According to PET-OMat-S (machine-learned potential), As2Cd2PbSb2Sn (P1, triclinic) has a VRH shear modulus G of 16.72 GPa, a modulus of elasticity (Hill average) of 43.84 GPa, a max. Γ phonon freq. (computed cell) of 198.0 cm^-1, an isotropic Poisson ratio (VRH) of 0.311, a longitudinal sound velocity vl (polycrystalline) of 3.233 km/s and a polycrystalline transverse sound velocity of 1.693 km/s.
According to GGA-PBEsol, Al3Ga4P3Sb4 (R3m, rhombohedral) has a VRH shear modulus G of 33.70 GPa, a modulus of elasticity (Hill average) of 85.55 GPa, a second-order elastic constant C11 of 108.9 GPa, a second-order elastic constant C12 of 40.84 GPa and a second-order elastic constant C13 of 32.27 GPa.
According to SevenNet-0 (machine-learned potential), BiLa2SbSc2 (I4mm, tetragonal) has a VRH shear modulus G of 14.71 GPa, a modulus of elasticity (Hill average) of 40.61 GPa, a second-order elastic constant C11 of 68.17 GPa, a second-order elastic constant C12 of 53.67 GPa, a second-order elastic constant C13 of 46.82 GPa and a second-order elastic constant C33 of 78.71 GPa.
According to MACE-MPA-0 (machine-learned potential), Al2Cu2PtRu3 (Fmmm, orthorhombic) has a VRH shear modulus G of 96.41 GPa, a modulus of elasticity (Hill average) of 251.1 GPa, a max. Γ phonon freq. (computed cell) of 321.4 cm^-1, an isotropic Poisson ratio (VRH) of 0.302, a longitudinal sound velocity vl (polycrystalline) of 5.672 km/s and a polycrystalline transverse sound velocity of 3.020 km/s.
At the MACE-MPA-0 (machine-learned potential) level, BiK4O12Ta3 (Im-3m, cubic) shows a VRH shear modulus G of 98.73 GPa, a modulus of elasticity (Hill average) of 242.7 GPa, a second-order elastic constant C11 of 330.5 GPa, a second-order elastic constant C12 of 58.94 GPa, a second-order elastic constant C44 of 79.59 GPa and an isotropic Poisson ratio (VRH) of 0.229.
According to MACE-MPA-0 (machine-learned potential), Al3AsGaSb3 (P3m1, trigonal) has a VRH shear modulus G of 25.65 GPa, a modulus of elasticity (Hill average) of 66.33 GPa, a second-order elastic constant C11 of 87.26 GPa, a second-order elastic constant C12 of 38.49 GPa, a second-order elastic constant C13 of 31.42 GPa and a second-order elastic constant C33 of 104.0 GPa.
At the MACE-MPA-0 (machine-learned potential) level, OSi3Ti5 (P63/mcm, hexagonal) shows a VRH shear modulus G of 86.90 GPa, a modulus of elasticity (Hill average) of 223.3 GPa, a second-order elastic constant C11 of 329.6 GPa, a second-order elastic constant C12 of 125.0 GPa, a second-order elastic constant C13 of 102.2 GPa and a second-order elastic constant C33 of 255.2 GPa.
At the GGA-PBEsol level, Sn2Ge11Si3 (Pm) shows a VRH shear modulus G of 43.40 GPa, a modulus of elasticity (Hill average) of 107.0 GPa, an isotropic Poisson ratio (VRH) of 0.232 and an estimated Vickers hardness (empirical correlation) of 6.554 GPa.
At the MACE-MPA-0 (machine-learned potential) level, Hf2W2C3Si (P63/mmc) shows a VRH shear modulus G of 115.2 GPa, a modulus of elasticity (Hill average) of 298.7 GPa, a second-order elastic constant C11 of 376.5 GPa, a second-order elastic constant C12 of 189.2 GPa, a second-order elastic constant C13 of 175.9 GPa and a second-order elastic constant C33 of 372.6 GPa.
According to DFT-LDA, CoGaGe (P4/nmm, tetragonal) (remark: doubtful) has a VRH shear modulus G of 77.60 GPa, a modulus of elasticity (Hill average) of 195.3 GPa, a second-order elastic constant C11 of 211.3 GPa, a second-order elastic constant C12 of 75.96 GPa, a second-order elastic constant C13 of 83.26 GPa and a second-order elastic constant C33 of 332.1 GPa.
At the GGA-PBEsol level, LaO5SiY (Pc, monoclinic) shows a VRH shear modulus G of 46.15 GPa, a modulus of elasticity (Hill average) of 121.3 GPa and an isotropic Poisson ratio (VRH) of 0.314.
At the PET-OMAD-S (machine-learned potential) level, Al3GaP2Sb2 (Pm, monoclinic) shows a VRH shear modulus G of 31.88 GPa, a modulus of elasticity (Hill average) of 81.74 GPa, a max. Γ phonon freq. (computed cell) of 408.1 cm^-1, a ΔH_mix relative to Ga2PSb (Pmn21) and Al2PSb (Pmn21) of 16.21 meV per atom, an isotropic Poisson ratio (VRH) of 0.282 and an estimated Vickers hardness (empirical correlation) of 4.814 GPa.